Calculated properties

When the (100) face of HfRhSi in Pnma (d_slab = 12.9 Å) is calculated with DFT-LDA, the work function is 3.45 eV.
When Ti3Fe3As2P in P-6 is calculated with mBEEF, the density of states within about 0.4 eV of the Fermi level is 0.639 states/eV per atom and the energy of mixing from TiFeP and TiFeAs in the P-62m structure is -1.446 meV/atom.